Calculated properties

Compound; Case; Method; Remark; Zn 1s XPS binding energy shift (initial-state approximation) referenced to the mean of all Zn sites in the defect-free film [eV]; Initial-state ΔBE(Zn 1s) vs. the same atom without the defect [eV]
low-density a-InGaZnO4 (ρ = 4.75 g/cm³); "Zn atom (bonded to 4 O; 3.91 Å from the defect) at an O vacancy (charge 0; the missing O was bonded to 2 In, 1 Ga and 1 Zn; nearest metals Ga at 2.0 Å, Zn at 2.5 Å, In at 2.6 Å, In at 2.9 Å and Zn at 3.3 Å)"; r2SCAN; "not checked against measurements; a learned potential made the glass; with the core hole its sign may differ"; -0.21; -0.01